Simulation summary

Crystal	Symmetry	System	Theory	Remark	Result
monoclinic Sn₁₀SSeTe₈	No. 12	-	PET-OMat-S (machine-learned potential)	-	lowest ω$_{opt}$(Γ) (< 0 if imaginary) -83.24 cm-1
hexagonal SrPdTl	P$\bar{6}$2m	-	HSE06 hybrid DFT	-	lowest ω$_{opt}$(Γ) (< 0 if imaginary) 53.05 cm-1
monoclinic Hf$_{2}$V	C2/m	-	DFT (PBEsol)	-	lowest ω$_{opt}$(Γ) (< 0 if imaginary) 17.23 cm-1
monoclinic HfZr$_{2}$Pt$_{4}$As$_{4}$	Pm	-	SevenNet-l3i5 (machine-learned potential)	-	lowest ω$_{opt}$(Γ) (< 0 if imaginary) 42.49 cm-1
Cu6BiSn	P-6m2	-	DFT (PBEsol)	-	lowest ω$_{opt}$(Γ) (< 0 if imaginary) 72.41 cm-1
CsK5As2	P3m1	-	DFT (PBEsol)	-	lowest ω$_{opt}$(Γ) (< 0 if imaginary) 39.08 cm-1
cubic PdAgZnCd	F$\bar{4}$3m	-	DFT (PBEsol)	-	lowest ω$_{opt}$(Γ) (< 0 if imaginary) 112.0 cm-1
hexagonal ScMnSnN	P$\bar{6}$m2	-	MACE-MPA-0 (machine-learned potential)	-	lowest ω$_{opt}$(Γ) (< 0 if imaginary) 39.91 cm-1
trigonal RePt$_{2}$SSe$_{5}$	P3m1	-	rVV10	-	lowest ω$_{opt}$(Γ) (< 0 if imaginary) 26.21 cm-1
monoclinic B$_{5}$NPSb$_{3}$	Cm	-	SevenNet-l3i5 (machine-learned potential)	-	lowest ω$_{opt}$(Γ) (< 0 if imaginary) -509.8 cm-1
orthorhombic Ga$_{2}$BiSbO$_{8}$	Immm	-	MACE-MPA-0 (machine-learned potential)	-	lowest ω$_{opt}$(Γ) (< 0 if imaginary) 78.45 cm-1
cubic UV$_{2}$	Fd$\bar{3}$m	+4.5% [001] uniaxial strain, lateral dimensions fixed	DFT (PBEsol)	-	lowest ω$_{opt}$(Γ) (< 0 if imaginary) 79.12 cm-1
rhombohedral BaAg$_{4}$Sb$_{2}$	R$\bar{3}$m	-	PET-MAD-S 1.6 (machine-learned potential)	-	lowest ω$_{opt}$(Γ) (< 0 if imaginary) 37.60 cm-1
Mg3Pd4Pb2	P-3m1	-	DFT (PBEsol)	-	lowest ω$_{opt}$(Γ) (< 0 if imaginary) 37.19 cm-1
orthorhombic AuC$_{6}$F$_{5}$	Cmcm	-	PET-MAD-S 1.6+D3(BJ) (machine-learned potential)	-	lowest ω$_{opt}$(Γ) (< 0 if imaginary) 12.66 cm-1
tetragonal Mg$_{3}$Cu$_{4}$In	I4/mmm	-	DFT (PBEsol)	-	lowest ω$_{opt}$(Γ) (< 0 if imaginary) 63.99 cm-1
orthorhombic TlAlO$_{2}$	Ima2	-	MACE-MPA-0 (machine-learned potential)	-	lowest ω$_{opt}$(Γ) (< 0 if imaginary) 29.51 cm-1
monoclinic C$_{12}$H$_{12}$S$_{4}$	P2$_{1}$/c	under 2 GPa pressure	PET-MAD-S 1.6+D3(BJ) (machine-learned potential)	doubtful: the cell isn't fully relaxed	lowest ω$_{opt}$(Γ) (< 0 if imaginary) 26.66 cm-1
tetragonal Ca$_{4}$WSnO$_{8}$	P4/mmm	-	MACE-MPA-0 (machine-learned potential)	-	lowest ω$_{opt}$(Γ) (< 0 if imaginary) -87.25 cm-1
C2H7N3O2	P-1	at 3 GPa	r²SCAN+D3(BJ)	-	lowest ω$_{opt}$(Γ) (< 0 if imaginary) 89.30 cm-1
CaLa2O4	Fd-3m	-	DFT (PBEsol)	-	lowest ω$_{opt}$(Γ) (< 0 if imaginary) 47.89 cm-1; one-third of the trace of the high-frequency dielectric tensor 3.929; orientationally averaged refractive index in the long-wavelength limit 1.982; birefringence n$_{∥}$ − n$_{⊥}$ relative to the optic axis 0.000
orthorhombic C$_{4}$H$_{10}$N$_{2}$O$_{4}$	P2$_{1}$2$_{1}$2$_{1}$	under 2 GPa pressure	PET-MAD-S 1.6+D3(BJ) (machine-learned potential)	-	lowest ω$_{opt}$(Γ) (< 0 if imaginary) 53.16 cm-1
orthorhombic BaSnHf$_{2}$O$_{6}$	Pmm2	-	SevenNet-l3i5 (machine-learned potential)	-	lowest ω$_{opt}$(Γ) (< 0 if imaginary) 18.96 cm-1
Ba2CdH6	I4/mmm	-	WC	-	lowest ω$_{opt}$(Γ) (< 0 if imaginary) 71.87 cm-1